Crystal	Theory	Formation energy [eV atom⁻¹]
spinel HgIn2S4	r2SCAN	-0.65